Simulation summary

With r2SCAN meta-GGA, we obtain for Ag on Zn's site next to interstitial Li in wurtzite ZnO (space group P63mc) (charge +1, Cs symmetry, local vibrational mode: the highest of 5) a fraction of the mode's kinetic energy localized on the defect's Li atom of 0.71, a proportion of the vibrational mode's kinetic energy carried by an O neighbour 1.84 Å away from the Li of the defect (greater share of 2 such neighbours) of 0.14, a proportion of the vibrational mode's kinetic energy carried by an O neighbour 1.84 Å away from the Li of the defect (lesser share of 2 such neighbours) of 0.13 and an inclination to the c axis of the motion of the lithium atom in the defect of 90 °.

With harmonic transition-state theory on RPBE//rev-vdW-DF2, we obtain for Ir(CH3C(O)CHC(CH2)O)(C2H4)2(ads) → Ir(C2H4)2(ads) + CH3C(O)CHC(CH2)O(ads) on Ir(100) (remark: a bond is so stretched that an adsorbate may be little more than its pieces; the barrier may be too low, as DFT didn't follow the whole path) a log₁₀ of the forward rate constant kf (s⁻¹) at 200 °C of 8.3, a log₁₀ of the forward rate constant kf (s⁻¹) at 300 °C of 9.1, a log₁₀ of the forward rate constant kf (s⁻¹) at 400 °C of 9.6 and a 300 °C reverse rate constant per site at unit coverages, log10(k/s⁻¹) of 5.2.

Calculations on a freestanding (001)-oriented HfO2 thin film 2 cation layers thick, cut from the ferroelectric orthorhombic Pca2_1 phase (polar axis ∥ c, double-sided H2O adsorption at 2 per 26 Å² per face) with r²SCAN on r²SCAN+rVV10 geometries (remark: not checked against measurements; it may have no barrier to the lower form; sensitive to the arrangement of H; only metastable) yield a vacuum level step across the film (positive-polarization side minus negative-polarization side) of -0.39 eV.

With RPBE//rev-vdW-DF2, we obtain for the reaction N2O* → N2* + O* on Ru(0001) precovered with 1.9 chd per nm² (1.59 nm² cell, chd: 1,3-cyclohexadiene) (remark: the clean surface's value is doubtful; the clean surface's cell may differ in width) an ETS(covered) − ETS(clean), both relative to the gas phase of -0.06 eV.

Calculations on Au on Si's site next to interstitial Li in diamond cubic Si (space group Fd-3m) (charge -1, spin 1/2, about C1 symmetry, nucleus: Si with 4 Si at 2.33 to 2.36 Å, 5.92 Å from the atom with the most spin) with r²SCAN on HSE06 geometries (remark: the isotropic part lacks core polarization) yield an A_iso(²⁹Si) of -23.9 MHz and an anisotropic HF interaction constant b for ²⁹Si (defined by A∥ = a + 2b) of -3.68 MHz.

Calculations on the band of the antisymmetric N-H stretch of NH2 bonded to Hf and Si (one mode per cell) at the reacting site after the step N-Hf(NH2)(NMe2)2* + NH3 → N-Hf(NH2)2(NMe2)* + HNMe2 (earlier: Hf(NMe2)4 binds at N-H and loses NMe2 as HNMe2, then NH3 replaces the grafted group's NMe2 with NH2, releasing HNMe2) on β-Si3N4(0001) with 6.0 NH2 and 6.0 NH per nm² (1.5 nm² cell) with DFT (PBEsol) (remark: not checked against measurements; another conformer than in r2SCAN+rVV10; the product may have lower forms; rough, from few k-points) yield an integrated IR absorption intensity per cell, summed over both in-plane polarisations of 26 km/mol.

Calculations on the aqueous cleavage of the Si-C bond of Si(OH)F2-CH2SiH3 (a cluster model of SiC or SiCO) by OH⁻ with N(CH3)4⁺ (3 extra explicit H2O, [preassociated etchant] = 1 M, associative mechanism) with ωB97M-V/SMD//B3LYP-D4 (remark: this method missed its lab check) yield an effective activation Gibbs energy at 25 °C (maximum rise above the lowest preceding minimum, reactants included) of 126.8 kJ/mol and a base-10 logarithm of the per-bond Eyring rate in s⁻¹ at 25 °C and a pre-associated etchant concentration of 1 mol L⁻¹ of -9.4.

With r²SCAN+rVV10, we obtain for a shorted capacitor of tetragonal (P4mm) BaTiO3 (001) between Pt(001) electrodes (17 cation planes thick, ending in BaO, fcc Pt strained to fit the film, abrupt single-domain model, with La in place of all the outermost cations at its top interface, polarized away from the top interface, reached by spontaneous reversal from the opposite polarity, planes counted from the interface that the polarization points away from) (remark: not checked against measurements) a layer-resolved density of states at EF for cation layer 7 of 2.3e-06 per eV per cation, a layer-resolved density of states at EF for cation layer 8 of 4.1e-06 per eV per cation, a layer-resolved density of states at EF for cation layer 9 of 1.8e-07 per eV per cation, a layer-resolved density of states at EF for cation layer 10 of 3.6e-06 per eV per cation, a layer-resolved density of states at EF for cation layer 11 of 1.1e-07 per eV per cation and a layer-resolved density of states at EF for cation layer 12 of 4.9e-05 per eV per cation.

With optB86b-vdW on r²SCAN geometries, we obtain for Pt on P's site in MoP (space group P-6m2) (rich limits set by the pure elements or spontaneous vacancies, ignoring other compounds) (remark: not checked against measurements) a heat of solution of bulk platinum at the Mo-rich limit of 1.61 eV and a heat of solution of bulk platinum at the P-rich limit of 2.98 eV.

With DD-r²SCAN, we obtain for substitutional Os on the Ga site in cubic GaAs (N↑ − N↓ equivalent to 1 μB at q = 0 and 2 μB at q = -1) (remark: the spin is unsure) a ΔQ in the one-dimensional configuration coordinate diagram (0/-1) of 2.51 amu^½ Å and a largest atom displacement on changing charge state, 0/-1 of 0.10 Å.

With HSE06 hybrid DFT, we obtain for carbon interstitial near the interface of nitrided SiO2 on polar 4H-SiC surfaces (0.6 Å into the amorphous SiO2 from interface 2, the C face, (000-1), of 4H-SiC against nitrided SiO2, bonded to 1 C + 3 Si at charge +2, bonded to 1 C + 2 Si at charge -4) (remark: one site in one model; its depth differs with its charge) a total spin magnetization in charge state +2 of 0.00 Bohr magnetons, a length of the shortest bond formed by the C atom, with C, in the +2 charge state of 1.276 Å and a q_IAO(C), charge state +2 of -0.67 e.

With rev-vdW-DF2, we obtain for SiCl3OCH3 adsorbed on a Si-terminated ZrSi2(021) slab (axes c < a < b) (remark: this method missed its lab check on binding energies; an adsorbed state has a lower form, perhaps behind a barrier) a Gibbs adsorption energy within the harmonic approximation at 200 °C and 10 Pa of 0.84 eV, a Gibbs adsorption energy within the harmonic approximation at 300 °C and 10 Pa of 1.09 eV and a Gibbs adsorption energy within the harmonic approximation at 400 °C and 10 Pa of 1.34 eV.

Calculations on an interstitial O2 molecule in amorphous Ga-Zn oxide (Ga:Zn = 1:2) (Fermi level at the conduction band minimum, against O2 gas) with HSE06 hybrid DFT (remark: a learned potential made the glass; not checked against measurements, and a related check on crystals missed; without dispersion) yield a SD of E_f over sites next to voids (q = 0) of 0.33 eV, a SD of E_f over sites next to voids (q = -1) of 0.39 eV and a SD of E_f over sites next to voids (q = -2) of 0.37 eV.

Calculations on the band of the C-H stretch of CH3 bonded to N (the 2nd highest in wavenumber of 3 such; 2 modes per cell) at the reacting site after the step SiMe3(NMe2) → SiMe3* + NMe2* on pristine MgO(100) (supercell cross-section 1.4 nm²) with rev-vdW-DF2 (remark: not checked against measurements; the product may have lower forms) yield an integrated IR absorption intensity per cell, polarised along the surface normal of 160 km/mol.

With RPBE on r²SCAN geometries, we obtain for an Hf atom inserted into amorphous Ni50Zr50 (optimized from starting points in the largest free-volume pockets, avg. over sites) (remark: not checked against measurements; a learned potential made the glass) a dissolution energy relative to bulk Hf of 0.31 eV.

Calculations on a Ga atom (bonded to 4 O; 3.89 Å from the defect) at an O vacancy (charge +2; the missing O was bonded to 1 In and 2 Zn; nearest metals Zn at 2.0 Å, In at 2.2 Å, Zn at 2.4 Å, Ga at 2.7 Å and Ga at 2.7 Å) in InGaZnO4 in the amorphous state with r2SCAN meta-GGA (remark: such values missed their lab check; a learned potential made the glass) yield a C_Q (e²qQ/h) of ⁷¹Ga of 9.4 MHz and an EFG asymmetry parameter η of 0.63.

With PBE0-D3(BJ) on r²SCAN+rVV10 geometries, we obtain for the reaction Al-O + HCl → Al-Cl + H-O of one molecule with one Al-O bond in amorphous LaAlO3 (at one 1.74 Å bond picked for a low transition state, with the attacked Al bonded to 4 O, and the leaving O to 2 Al and 1 La at angles of 114° and 139° to the bond) (remark: the same calculation in r2SCAN+rVV10 missed its lab check on reaction energies; a learned potential made the glass; other bonds change too; the search is unsure in glasses with a metal; the molecule falls apart with no barrier; the attacked bond doesn't fully break) an energy of reaction from the separated gas molecule and glass, negative when energetically favored of -1.00 eV.

Calculations on substitutional Rh on the Zr site in baddeleyite (ZrO2) (charge +2, spin 3/2, about C1 symmetry, nucleus: O with 3 Zr at 2.06 to 2.14 Å, 5.25 Å from the atom with the most spin) with DD-PBE0 on HSE06 geometries (remark: a lower, rearranged state exists; the sign means little, as η is near 1) yield an oxygen-17 quadrupole coupling constant (QCC) of -0.52 MHz.

Calculations on anatase TiO2:Si (I41/amd) with Si_Ti on 6.25% of Ti sites, 1.8×10²¹ cm⁻³ (neutral dopants arranged periodically, fixed undoped r2SCAN cell, without spin-orbit interaction) with HSE06 on r²SCAN geometries (remark: not checked against measurements) yield a shift of the lowest VBM sublevel (doped − undoped) of -0.040 eV, a spectral weight (SW) of the lowest of the levels split from the top of the valence band of 52 %, an Ev(doped) − Ev(undoped) for the second-lowest sublevel of the split edge of 0.208 eV and a spectral weight of the second-lowest sublevel of the split valence band edge of 42 %.

With HSE06 hybrid DFT, we obtain for Ta on Hf's site next to interstitial O in HfZrO4 (space group Pc) (polar orthorhombic phase, Hf and Zr in alternate (001) planes, charge -2, spin 1/2, about C1 symmetry, nucleus: O with 1 Ta at 2.00 Å, 1 Zr at 2.10 Å, 2 Hf at 2.13 to 2.76 Å and 1 O at 2.27 Å, part of the defect, 2.0 Å from the atom with the most spin) an oxygen-17 hyperfine interaction tensor eigenvalue closest to zero of 4.07 MHz, an oxygen-17 hyperfine interaction tensor eigenvalue with the middle absolute value of 5.53 MHz, a ¹⁷O A-tensor eigenvalue of largest magnitude of -6.33 MHz and a core spin-polarisation contribution to A_iso(¹⁷O) of 1.15 MHz.

With r²SCAN on r²SCAN+rVV10 geometries, we obtain for 2H-MoS2 (P63/mmc) with Br on 2.08% of the S sites (7.7×10²⁰ cm⁻³) (bulk layered crystal, periodic array of neutral dopants, at the undoped r2SCAN+rVV10 lattice, site symmetry 3m, no spin-orbit coupling) (remark: not checked against measurements; another form is close in energy, and other methods may prefer it; its carriers are neither clearly free nor bound) a calculated change in the gap between the host-like VBM and CBM on doping of -0.054 eV.

Calculations on an O atom (neighbours Ga at 1.88 Å (which has 4 O), Ga at 1.90 Å (4 O), Ga at 1.95 Å (2 O); 3.16 Å from the defect) at an O vacancy holding one H (charge -1; as H on metal; the missing O was bonded to 3 Ga; nearest metals Ga at 1.5 Å, Ga at 2.1 Å, Ga at 2.4 Å, Ga at 3.7 Å and Ga at 3.8 Å) in amorphous indium gallium zinc oxide with an atomic ratio of In:Ga:Zn = 1:4:1 with r²SCAN ΔSCF (remark: not checked against measurements; a learned potential made the glass; metals trap two of the electrons, and in HSE06 such forms are almost never as stable as charge +1; without the cell's charged background, about 0.2 eV higher per unit of positive charge) yield a ΔEB(O 1s) with respect to the pristine-film O average of 0.15 eV.

Calculations on substitutional Br on the P site in ordered InAs0.25P0.75 (space group #215) (chemically ordered alloy, elemental reservoirs (Δμi = 0 for all species)) with rev-vdW-DF2 with HSE06 band edges (remark: not checked against measurements) yield a ΔHf (EF = E_VBM + Eg/2) of 0.06 eV and a stable charge state q at midgap EF of 2 e.

With r2SCAN meta-GGA, we obtain for an O atom (bonded to 4 Ga; 3.16 Å from the defect) at an O vacancy (charge 0; the missing O was bonded to 1 In and 2 Ga; nearest metals In at 1.6 Å, Ga at 1.7 Å, Ga at 2.4 Å, Ga at 3.2 Å and Ga at 3.7 Å) in non-crystalline In-Ga oxide of metal composition In:Ga = 1:2 (remark: such values missed their lab check; a learned potential made the glass; the sign means little, as η is near 1) a ¹⁷O quadrupolar coupling constant C_Q of -2.61 MHz and an EFG asymmetry parameter η of 0.92.